{"formula": "orthorhombic SrCr2Nb2O9", "sg": "Cmc2_1", "xc": "PBE+U", "net magnetization [Bohr magnetons per atom]": 0.43}
{"formula": "Co3NiGeSi3", "sg": "R3", "xc": "PET-OMat-S (machine-learned potential)", "elastic stiffness constant C44 [GPa]": 82.58, "ν (Hill average)": 0.296, "longitudinal wave velocity of the polycrystalline aggregate [km s⁻¹]": 6.578, "vt (polycrystal) [km s⁻¹]": 3.538, "Debye temperature derived from elastic moduli [K]": 523.1}
{"formula": "cubic AuSn2", "sg": "Fm-3m", "xc": "rSCAN", "electronic DOS in a window of about ±0.2 eV centered on the Fermi energy [states/eV per atom]": 0.504, "mean carrier speed at the Fermi energy [10⁵ m/s]": 10.20}
{"formula": "gamma''-FeN", "case": "+1.5% biaxial strain in the (001) plane", "xc": "PET-OMat-S (machine-learned potential)", "lowest optical-branch frequency at the BZ center (negative for an imaginary mode) [cm⁻¹]": 603.8}
{"formula": "tetragonal Fe3Co2Pd", "sg": "P4/mmm", "xc": "DFT (PBE)", "electronic DOS in a window of about ±0.2 eV centered on the Fermi energy [states/eV per atom]": 0.698, "spin polarisation of the electronic states near the Fermi level [%]": -58.67, "largest on-site spin moment [μB]": 2.887}
{"formula": "tetragonal Sr2HfZrO6", "sg": "P4/mmm", "xc": "mBJ", "remark": "doubtful", "hole effective mass (harmonic mean over directions) [m0]": 1.515}
{"formula": "monoclinic MnSbO3", "sg": "C2/c", "case": "spins alternating (100) planes", "xc": "HSE06 hybrid DFT", "net magnetization [Bohr magnetons per atom]": 0.00}
{"formula": "cubic MgAg2In", "sg": "Fm-3m", "xc": "DFT-LDA", "DOS at the Fermi level [states/eV per atom]": 0.198, "mean carrier speed at the Fermi energy [10⁵ m/s]": 14.27}
{"formula": "rhombohedral YAlO3", "sg": "R3", "xc": "SevenNet-l3i5 (machine-learned potential)", "heat of formation [eV per atom]": -3.12, "experiment": "YAlO3 (perovskite, Pnma): formation enthalpy = -1813.4 kJ/mol (298 K)"}
{"formula": "rhombohedral W3Ru8Al", "sg": "R3m", "xc": "SevenNet-0 (machine-learned potential)", "lowest optical-branch frequency at the BZ center (negative for an imaginary mode) [cm⁻¹]": -73.66}
{"formula": "trigonal Cd2Zn2Se2TeS", "sg": "P3m1", "xc": "PET-MAD-S 1.6 (machine-learned potential)", "remark": "without LO-TO splitting", "highest phonon wavenumber at q = 0 (without LO–TO splitting) [cm⁻¹]": 306}
{"formula": "trigonal Mg4SeTe3", "sg": "P3m1", "case": "-1.5% biaxial strain in the (0001) plane", "xc": "PET-MAD-S 1.6 (machine-learned potential)", "energy difference ΔE with respect to the unstrained lattice [meV/atom]": 2.949, "average in-plane stress (tensile positive) [GPa]": -1.026}